Computed values

HfPtAl (space group P-62m, hexagonal) was studied in rev-vdW-DF2 (remark: doubtful: the cells may differ in a second way, such as a distortion that only some of them made, so their differences needn't come from the stated change), where its density of states within about 0.4 eV of the Fermi energy equals 0.336 states/eV per atom.
Fe3CoNi12 (space group Amm2, orthorhombic) was studied in HISS, where its calculated energy gap equals 0.00 eV.
Within MVS, Sn_Sb (site 2 of 3) in La2AuSb4 (space group P-4m2, tetragonal) (6.25% Sn doping) is found to have a density of states within about 0.4 eV of the Fermi energy of 0.384 states/eV per atom.
Ag4CuIn (space group Amm2, orthorhombic) was studied in GGA-PBEsol, where its formation energy from the elements equals 0.04 eV/atom.
Within DFT-LDA, SrAg2GeS4(001) (space group I222, orthorhombic) (slab thickness = 11.4 Å) is found to have an ionization potential of 5.28 eV.
Within GAM, CsAgPbF6 (space group P312, trigonal) is found to have a formation energy from the elements of -2.14 eV/atom.
Neutral Vac_Ga (site 2 of 3) in ordered In0.25Ga0.75Sb (space group Pm, monoclinic) (32-atom host supercell, chemical potentials taken from the elemental phases) was studied in HSE06 hybrid DFT (remark: doubtful: it includes the strain energy of another functional's geometry), where its E_f equals 2.99 eV.
Within DFT-LDA, Mn substituting for Cu in CuBC4N4 (space group P-43m) (1 in 4) (remark: doubtful: it includes the strain energy of another functional's geometry) is found to have an energy of substitution of 0.48 eV.